First-principles data

According to PBE+D3(BJ), the In(Ga) defect in CuAu-ordered Ga0.5Al0.5As (1 in 8) has a substitutional energy of 0.34 eV.
According to PBEsol, the Fe(Zn) defect in ordered Mg0.5Zn0.5O in P3m1 (1 in 9) has a substitutional energy of 1.58 eV.
At the LDA level, the N(O) defect in silver oxide in P42/nnm (under -1.6% of biaxial strain in the (001) plane, 1 in 8) (remark: doubtful: it includes the strain energy of another functional's geometry) shows a substitutional energy of 2.44 eV.
At the PBEsol level, Sn substituting for Al in FeAl in Pm-3m (1 in 16) (remark: doubtful: it includes the strain energy of another functional's geometry) shows a substitutional energy of 1.19 eV.
According to PBEsol, the Nb(Ti) defect (5-fold site) in Ti2ZrPb3O9 in Pm (1 in 4) has a substitutional energy of 1.52 eV.
According to PBE, the Au(Pt) defect in In2Pt in Fm-3m (1 in 8) (remark: doubtful: it includes the strain energy of another functional's geometry) has a substitutional energy of 0.65 eV.
At the r2SCAN+rVV10 level, the Sb(Ge) defect (site 3 of 3) in ordered Ge0.75Si0.25O2 in Pmmm (1 in 12) (remark: doubtful: it includes the strain energy of another functional's geometry) shows a substitutional energy of 3.64 eV.
At the PET-OMAD-S+D3(BJ) (machine-learned potential) level, the Sb(Si) defect in PdHfSi in Pnma (1 in 8) shows a substitutional energy of 1.31 eV.
According to LDA, Ag substituting for Mg in MgSc4CdAl2 in R-3m (1 in 4) has a substitutional energy of -0.25 eV.
According to PET-MAD-S 1.6 (machine-learned potential), the K(Ba) defect in SrBa2Si6 in P-1 (1 in 8) has a substitutional energy of 1.07 eV.
At the PBE level, I substituting for Br in AgNaBr2 in R-3m (1 in 14) (remark: doubtful: it includes the strain energy of another functional's geometry) shows a substitutional energy of 0.43 eV.
At the PBE+D3(BJ) level, the Bi(Sn) defect in SnNbTe4 in P2/m (1 in 4) shows a substitutional energy of 0.30 eV.
According to LDA, the Al(Si) defect (site 1 of 3) in ordered Sn0.25Si0.75O2 in Pmmm (1 in 9) (remark: doubtful: it includes the strain energy of another functional's geometry) has a substitutional energy of 0.88 eV.
At the PBEsol level, the Ru(In) defect (site 4 of 4) in ordered InSb0.75As0.25 in P3m1 (1 in 16) shows a substitutional energy of 1.89 eV.
According to PBE, a vanadium atom occupying a titanium lattice site in titanium aluminide in P-3m1 (1 in 18) has a substitutional energy of 0.49 eV.
At the PBE+D3(BJ) level, the Se(S) defect in BiCuSCl2 in Cmcm (1 in 6) shows a substitutional energy of 0.33 eV.
At the AM05 level, the Zn(Al) defect in AlInSc2N4 in C2/m (1 in 4) (remark: doubtful: it includes the strain energy of another functional's geometry) shows a substitutional energy of 3.22 eV.
According to PBE, the Mg(Si) defect (site 2 of 5) in SnSi5 in P3m1 (1 in 20) has a substitutional energy of 1.28 eV.
At the PBEsol level, Rb substituting for K in KCl in Pm-3m (1 in 16) (remark: doubtful: it includes the strain energy of another functional's geometry) shows a substitutional energy of -0.02 eV.
According to r2SCAN, the Au(Ge) defect in GeBi2Te4 in R3m (1 in 4) (remark: doubtful: it includes the strain energy of another functional's geometry) has a substitutional energy of 0.30 eV.
At the MS2 level, the Se(I) defect in cesium dichloroiodide in R-3m (1 in 8) (remark: doubtful: it includes the strain energy of another functional's geometry) shows a substitutional energy of 1.46 eV.
According to PBEsol, the Hg(Al) defect in ordered Al0.25In0.75P in P-43m (1 in 4) (remark: doubtful) has a substitutional energy of 1.98 eV.
According to BLYP, the Hf(Ta) defect (site 2 of 2) in Ta3TiC4 in Pmmm (1 in 12) (remark: doubtful: it includes the strain energy of another functional's geometry) has a substitutional energy of -0.78 eV.
At the PET-MAD-S 1.6 (machine-learned potential) level, the Sn(Al) defect (site 3 of 3) in Al6TaTi in Cmmm (under +1.5% of biaxial strain in the (001) plane ({110} on the underlying tetragonal axes), 1 in 24) shows a substitutional energy of 1.11 eV.
According to PET-OMat-S (machine-learned potential), the Sr(Ba) defect in Cu3LaBa2O6 in P4/mmm (1 in 4) has a substitutional energy of 0.01 eV.
At the LDA level, Ca substituting for Sc in YSc2InN4 in I4/mmm (1 in 8) (remark: doubtful: it includes the strain energy of another functional's geometry) shows a substitutional energy of 2.38 eV.
According to r2SCAN, the Cl(C) defect (next to 3 Hf and 3 Zr) in ZrHf2C3 in P-3m1 (1 in 12) has a substitutional energy of 0.58 eV.
According to PET-OMat-S (machine-learned potential), the Sc(Zr) defect in Nb2ZrCN2 in C2/m (1 in 5) has a substitutional energy of -0.44 eV.
At the PBE level, the C(N) defect (next to 4 Al and 2 Sc) in ordered Sc0.6Al0.4N in C2/m (1 in 15) (remark: doubtful: it includes the strain energy of another functional's geometry) shows a substitutional energy of 4.18 eV.
According to MACE-MPA-0 (machine-learned potential), the Mo(Cr) defect in CrTiC2 in R-3m (1 in 7) has a substitutional energy of 0.19 eV.
According to PBE+D2, the Co(Ni) defect in nickel ditelluride in C2/m (under -0.75% of biaxial strain in the (10-10) plane, 1 in 8) (remark: doubtful: it includes the strain energy of another functional's geometry) has a substitutional energy of 0.09 eV.
According to AM05, the N(C) defect (site 1 of 2) in Ta2HfC3 in C2/m (1 in 15) (remark: doubtful: it includes the strain energy of another functional's geometry) has a substitutional energy of -1.53 eV.